DFT results

We ran r2SCAN on Zr2Ti2MoC4 (space group Cm) and found that its average distance from Ti to its 5 nearest neighbors is 2.225 Å and its average distance from Zr to its 5 nearest neighbors is 2.270 Å.